Computed values

formula  space group  system  theory  remark  result
cristobalite-like germanium(IV) selenide  I$\bar{4}$2d  Fe interstitial defect (Fe$_\text{i}$)  r2SCAN+rVV10  this charge state isn't settled  Bader charge of the Fe atom in charge state +2 0.98 e; Bader charge of the Fe atom in charge state +1 0.74 e; Bader charge of the Fe atom in charge state -1 0.71 e; Bader charge of the Fe atom in charge state -2 0.83 e; Bader charge of the Fe atom in charge state -4 0.80 e
Sb substituting for one Ti atom at a depth of 3.8 Å in Si/Ti-terminated Ti$_5$Si$_3$(0001)  -  -  BEEF-vdW on rescaled rev-vdW-DF2 geometries  the same calculation in rev-vdW-DF2 missed its lab check on pure metals  E$_{subst}$ for Sb replacing Ti, with μ(Sb) = E(SbH$_3$, gas) − (3/2)E(H$_2$, gas) and μ(Ti) = E(solid Ti) per atom 1.90 eV
GaP (gallium monophosphide)  -  Te incorporated on the P sublattice next to Si incorporated on the Ga sublattice (TeP–SiGa), charge +1, spin 1/2, about C3v symmetry, nucleus: P with 4 Ga at 2.36 to 2.37 Å, 5.88 Å from the atom with the most spin, mean of 6 alike  PBEsol on HSE06 geometries  this charge is never the stable one  net unpaired spin inside the atomic Voronoi polyhedron 0.006 electrons
the reactant complex of the gas-phase ligand exchange TaH3Cl2 + SiH4 → TaH4Cl + SiH3Cl  -  singlet  PBE0-D3(BJ)//ωB97X-D3(BJ)  not checked against measurements  H(298 K) − ΣH(free reactants, 298 K) -14.8 kJ mol⁻¹
gas-phase protolysis Co(EtCp)2 + HCl → Co(EtCp)Cl + EtCpH  -  EtCpH: 1-ethylcyclopentadiene  ωB97M-V on a saddle from the learned potential OrbMol-v2  not checked against measurements; DFT didn't confirm this saddle  transition-state electronic energy relative to the separated reactants (doublet path, step 1 of 2) 71.8 kJ/mol
wurtzite cadmium monosulfide  P6$_3$mc  Be incorporated on the Cd sublattice (BeCd)  r2SCAN+rVV10  -  Bader charge of the Be atom in charge state 0 1.68 e
a-Ga-Zn-O (cation ratio Ga:Zn = 1:5)  -  Zn atom (bonded to 4 O; 3.15 Å from the defect) at an O vacancy holding one H (charge +1; as H on metal; the missing O was bonded to 5 Zn; nearest metals Zn at 2.1 Å, Zn at 2.1 Å, Zn at 2.4 Å, Zn at 2.4 Å and Zn at 2.8 Å)  r2SCAN  not checked against measurements; a learned potential made the glass; without the cell's charged background, about 0.2 eV higher per unit of positive charge; with the core hole its sign may differ  initial-state ΔBE(Zn 1s) vs. the Zn mean in the defect-free film 0.35 eV; Zn 1s binding energy shift in the initial-state approximation, relative to the same atom without the defect 0.10 eV
C–H activation step C5H6(a) → C5H5(a) + H(a) on platinum (111)  -  -  harmonic transition-state theory on RPBE//rev-vdW-DF2  -  log10(k$_f$/s⁻¹) at 200 °C 5.7; log10(k$_f$/s⁻¹) at 300 °C 7.1; log10(k$_f$/s⁻¹) at 400 °C 8.1; log10 of the reverse rate constant in s⁻¹ at 300 °C, per site at unit coverages 5.5; log₁₀ of the surface reaction probability per collision from the gas phase at 300 °C -4.5